Computed values

## the aqueous cleavage of the Si-C bond of Si(OH)3-C(SiH3)3 (a cluster model of SiC or SiCO) by HF, 3 further explicit waters, etchant at 1 mol/L, associative path
ωB97M-V/SMD//B3LYP-D4 results
remark: this method missed its lab check; no saddle was found, so a constrained structure stands in for it
electronic energy ΔE of the second TS (rupture of the Si–C bond) measured from the separated reactants: 57.3 kJ/mol

## wet chemical oxidation of the Ga-As bond in GaAs (cluster model Ga(OH)$_2$(H$_2$O)-AsH$_2$) by aqueous H$_2$O$_2$, 1 further explicit water, etchant at 1 mol/L, multistep oxidation
ωB97M-V/SMD//B3LYP-D4 results
remark: this method missed its lab check; no saddle was found, so a constrained structure stands in for it; includes the metal's uptake of water; the metal may hold too few waters
electronic energy ΔE of the second TS (rupture of the Ga–As bond) measured from the separated reactants: -277.5 kJ/mol

## aqueous cleavage of the Si-Si bond of SiF-Si at a corner of a ten-atom cage cut from silicon and capped with H, as on a (111) face (a cluster model of silicon) by HF, 1 M etchant, 3 more waters treated explicitly, associative channel
ωB97M-V/SMD//B3LYP-D4 results
remark: this method missed its lab check; no saddle was found, so a constrained structure stands in for it
E$_{elec}$ of the Si–Si cleavage transition state TS2 relative to the sum of the isolated reactant energies: 43.8 kJ/mol

## Si-C bond oxidation by H$_2$O$_2$(aq) (low-k organosilicate, cluster model Si(OSiH$_3$)$_3$-CH$_3$), 3 additional explicit water molecules, 1 M etchant, stepwise oxidation
ωB97M-V/SMD//B3LYP-D4 results
remark: this method missed its lab check; probably too high, as this functional overestimates saddles with a long O-O bond
electronic energy of the second transition state relative to the separated reactants (C-O forms, Si-C breaks and O-O breaks): 109.2 kJ/mol

## aqueous-phase reaction in which HO$_2$⁻ oxidizes the Ge-Ge bond of the germanium model cluster GeH$_2$F-GeH$_3$, 3 additional explicit water molecules, 1 M etchant, stepwise oxidation
ωB97M-V/SMD//B3LYP-D4 results
remark: this method missed its lab check; probably too high, as this functional overestimates saddles with a long O-O bond
electronic energy of the second transition state relative to the separated reactants (Ge-O forms, Ge-Ge breaks and O-O breaks): 21.6 kJ/mol

## oxidative reaction between the HO$_2$⁻ ion and the Si–H bond of SiH(SiH$_3$)$_2$–H (a molecular model of silicon) in aqueous medium, 1 further explicit water, etchant at 1 mol/L, multistep oxidation
ωB97M-V/SMD//B3LYP-D4 results
remark: this method missed its lab check; probably too high, as this functional overestimates saddles with a long O-O bond; with so few waters the separated reactants lie too high, so the etchant seems too reactive
electronic energy of the second transition state relative to the separated reactants (H-O forms, Si-H breaks and O-O breaks): 26.9 kJ/mol

## the aqueous cleavage of the Si-Si bond of SiH2(SiH3)-SiH3 (a cluster model of silicon) by F⁻, 3 further explicit waters, etchant at 1 mol/L, associative path
ωB97M-V/SMD//B3LYP-D4 results
remark: this method missed its lab check; no saddle was found, so a constrained structure stands in for it
E$_{elec}$ of the Si–Si cleavage transition state TS2 relative to the sum of the isolated reactant energies: 41.8 kJ/mol

## oxidation of the Ge–H bond in the Ge cluster model Ge(GeH$_3$)$_2$F-H by H$_2$O$_2$ in aqueous solution, 3 additional explicit water molecules, 1 M etchant, stepwise oxidation
ωB97M-V/SMD//B3LYP-D4 results
remark: this method missed its lab check; probably too high, as this functional overestimates saddles with a long O-O bond
electronic energy of the second transition state relative to the separated reactants (H-O forms, Ge-H breaks and O-O breaks): 91.1 kJ/mol

## Si–O bond cleavage in the silicon oxynitride cluster model Si(NHSiH$_3$)(OSiH$_3$)(OH)-OSiH$_3$ by HF$_2$⁻ in aqueous solution, 1 M etchant, 3 more waters treated explicitly, associative channel
ωB97M-V/SMD//B3LYP-D4 results
remark: this method missed its lab check; the vibrations don't confirm a saddle
relative electronic energy of TS2 (H transfer, separated reactants as zero): -44.7 kJ/mol

## aqueous cleavage of the Sb-O bond of Sb(OH)2-OSb(OH)2 (a cluster model of the native oxide of a III-V compound of Sb) by H2O2 (keeping its O-O bond), 1 M etchant, 3 more waters treated explicitly, associative channel
ωB97M-V/SMD//B3LYP-D4 results
remark: this method missed its lab check; no saddle was found, so a constrained structure stands in for it
electronic energy ΔE of the second TS (rupture of the Sb–O bond) measured from the separated reactants: -23.5 kJ/mol

## aqueous cleavage of the B-O bond of [B(OH)F2-OSiH3]⁻ (a cluster model of borosilicate glass) by HF, 3 additional explicit water molecules, 1 M etchant, dissociative pathway
ωB97M-V/SMD//B3LYP-D4 results
remark: this method missed its lab check; no saddle was found, so a constrained structure stands in for it
ΔE$_{el}$(TS2, B–F formation) vs. separated reactants: 27.1 kJ/mol

## aqueous cleavage of the Hf-N bond of Hf(NH2)3-NHHf(NH2)3 (a cluster model of a nitrogen-rich nitride of Hf) by HCl, explicit solvation by 3 extra waters, 1 molar etchant in preassociated form, bond from metal to entering group formed first
ωB97M-V/SMD//B3LYP-D4 results
remark: this method missed its lab check; no saddle was found, so a constrained structure stands in for it; includes the metal's uptake of water; the metal may hold too few waters; forms with a further bridge, which can be much lower, were left out
electronic energy ΔE of the second TS (rupture of the Hf–N bond) measured from the separated reactants: -504.0 kJ/mol

## breaking of the Si-Ge bond in a cluster model of SiGe, SiH(GeH$_3$)$_2$-GeH$_3$, on reaction with OH⁻ in the aqueous phase, 1 M etchant, 3 more waters treated explicitly, associative channel
ωB97M-V/SMD//B3LYP-D4 results
remark: this method missed its lab check; no saddle was found, so a constrained structure stands in for it
electronic energy ΔE of the second TS (rupture of the Si–Ge bond) measured from the separated reactants: -19.6 kJ/mol

## aqueous-phase oxidation by the HO$_2$⁻ anion of the Ge–H bond in SiGe modeled as a Ge(SiH$_3$)$_2$F–H cluster, 3 additional explicit water molecules, 1 M etchant, stepwise oxidation
ωB97M-V/SMD//B3LYP-D4 results
remark: this method missed its lab check; probably too high, as this functional overestimates saddles with a long O-O bond
electronic energy of the second transition state relative to the separated reactants (Ge-O forms, H-O forms, Ge-H breaks, O-O breaks and H transfer): 46.4 kJ/mol

## the aqueous oxidation of the Si-C bond of Si(OH)3-CH3 (a cluster model of a low-k organosilicate) by peracetic acid, 3 further explicit waters, etchant at 1 mol/L, multistep oxidation
ωB97M-V/SMD//B3LYP-D4 results
remark: this method missed its lab check; probably too high, as this functional overestimates saddles with a long O-O bond
electronic energy of the second transition state relative to the separated reactants (C-O forms, Si-C breaks, O-O breaks and H transfer): 94.5 kJ/mol

## Si-C bond oxidation by H$_2$SO$_5$(aq) (low-k organosilicate, cluster model Si(OSiH$_3$)$_3$-CH$_3$), +3 explicit H2O, [preassociated etchant] = 1 M, stepwise oxidation
ωB97M-V/SMD//B3LYP-D4 results
remark: this method missed its lab check; probably too high, as this functional overestimates saddles with a long O-O bond
electronic energy of the second transition state relative to the separated reactants (C-O forms, Si-C breaks, O-O breaks and H transfer): 108.2 kJ/mol